Simulation summary

Within DFT-PBE, rhombohedral In<sub>4</sub>PAs<sub>2</sub>Sb in #160 (-0.75% biaxial strain in the (0001) plane) is found to have an out-of-plane strain normal to (0001) of 0.424 %.